DFT results

Within r2SCAN ΔSCF on r2SCAN+rVV10 geometries, a surface Pd atom (bonded to 9 Pd, and to Xe of the adsorbate; level with the adsorbate-free surface's top heavy atom) beside reacted XeF2 (split into Xe (on Pd) and 2 × F (on Pd)) on uncovered (111) face of palladium (θ = 0.95 nm⁻²) (remark: its lab check passed, but had no case like this; other products may be lower) is found to have a binding energy of the Pd 3d5/2 photoemission line (zero at the Fermi level, calibrated using one measured line) of 334.91 eV, a Pd 3d5/2 core-level shift with respect to the substrate line of -0.17 eV, an initial-state component of the Pd 3d5/2 binding energy shift with respect to the substrate line of -0.31 eV and a ΔBE_final(Pd 3d5/2) vs. substrate peak of 0.14 eV.